{"compound": "BaSnS2", "space_group": "P21/c", "method": "r2SCAN+rVV10", "hole effective mass in the heaviest direction [m_0]": 3.37, "energy separation to the next band at the valence band maximum [eV]": 0.17, "minimum interband spacing to the next-higher band over near-edge electron states [eV]": 0.00, "closest approach in energy of the top valence band to the next lower band around the VBM [eV]": 0.00}
{"compound": "MnThSe3", "space_group": "Cmcm, #63", "method": "r²SCAN", "hole effective mass in the heaviest direction [m_0]": 1.48, "energy separation to the next band at the valence band maximum [eV]": 0.57, "minimum interband spacing to the next-higher band over near-edge electron states [eV]": 0.41, "closest approach in energy of the top valence band to the next lower band around the VBM [eV]": 0.41}
{"compound": "Ca3PbSe4", "space_group": "I4/mmm, #139", "method": "r2SCAN+rVV10", "remark": "or more", "hole effective mass in the heaviest direction [m_0]": 50}
{"compound": "CaGa2As2", "space_group": "P63/mmc, #194", "method": "r2SCAN+rVV10", "hole effective mass in the heaviest direction [m_0]": 0.367, "energy separation to the next band at the valence band maximum [eV]": 1.29, "mean effective mass m* of the heavier charge carrier [m_0]": 0.25, "electron–hole directional contrast": 5.2}
{"compound": "LiSrSb", "space_group": "Pnma, #62", "method": "r2SCAN+rVV10", "hole effective mass in the heaviest direction [m_0]": 0.79, "energy separation to the next band at the valence band maximum [eV]": 0.14, "minimum interband spacing to the next-higher band over near-edge electron states [eV]": 0.45, "closest approach in energy of the top valence band to the next lower band around the VBM [eV]": 0.07, "mean effective mass m* of the heavier charge carrier [m_0]": 0.43, "electron–hole directional contrast": 18.2}
{"compound": "delafossite LuAgO2", "method": "r²SCAN", "hole effective mass in the heaviest direction [m_0]": 1.18, "energy separation to the next band at the valence band maximum [eV]": 0.69, "minimum interband spacing to the next-higher band over near-edge electron states [eV]": 3.86, "closest approach in energy of the top valence band to the next lower band around the VBM [eV]": 0.59}
{"compound": "PbGaCl3", "space_group": "R3c, #161", "method": "r²SCAN", "hole effective mass in the heaviest direction [m_0]": 4.43, "hole DOS mass [m_0]": 4.49, "energy separation to the next band at the valence band maximum [eV]": 0.03, "closest approach in energy of the top valence band to the next lower band around the VBM [eV]": 0.00}
{"compound": "Tl2CdZrS4", "space_group": "C2/c, #15", "method": "r²SCAN", "hole effective mass in the heaviest direction [m_0]": 0.80, "energy separation to the next band at the valence band maximum [eV]": 0.85, "minimum interband spacing to the next-higher band over near-edge electron states [eV]": 0.30, "closest approach in energy of the top valence band to the next lower band around the VBM [eV]": 0.65, "mean effective mass m* of the heavier charge carrier [m_0]": 0.59}
{"compound": "SrCa2MgSi2", "space_group": "Pmc21", "method": "r2SCAN+rVV10", "hole effective mass in the heaviest direction [m_0]": 1.76, "energy separation to the next band at the valence band maximum [eV]": 0.23, "minimum interband spacing to the next-higher band over near-edge electron states [eV]": 0.37, "closest approach in energy of the top valence band to the next lower band around the VBM [eV]": 0.13, "mean effective mass m* of the heavier charge carrier [m_0]": 0.47, "electron–hole directional contrast": 27.6}
{"compound": "Sr3MgGe2O8", "space_group": "P21/c, #14", "method": "r²SCAN", "hole effective mass in the heaviest direction [m_0]": 30.65, "energy separation to the next band at the valence band maximum [eV]": 0.00, "minimum interband spacing to the next-higher band over near-edge electron states [eV]": 1.10, "closest approach in energy of the top valence band to the next lower band around the VBM [eV]": 0.00, "magnitude of the exchange splitting of the conduction band edge [eV]": 0.00, "magnitude of the exchange splitting of the valence band edge [eV]": 0.00}
{"compound": "Ba3Pb5S8", "space_group": "P1, #1", "method": "r2SCAN+rVV10", "hole effective mass in the heaviest direction [m_0]": 0.42, "energy separation to the next band at the valence band maximum [eV]": 0.21, "minimum interband spacing to the next-higher band over near-edge electron states [eV]": 0.04, "closest approach in energy of the top valence band to the next lower band around the VBM [eV]": 0.15, "magnitude of the exchange splitting of the conduction band edge [eV]": 0.00, "magnitude of the exchange splitting of the valence band edge [eV]": 0.00}
{"compound": "tetragonal TlReO4", "method": "r2SCAN+rVV10", "hole effective mass in the heaviest direction [m_0]": 2.39, "energy separation to the next band at the valence band maximum [eV]": 0.79, "minimum interband spacing to the next-higher band over near-edge electron states [eV]": 0.39, "closest approach in energy of the top valence band to the next lower band around the VBM [eV]": 0.35, "magnitude of the exchange splitting of the conduction band edge [eV]": 0.00, "magnitude of the exchange splitting of the valence band edge [eV]": 0.00}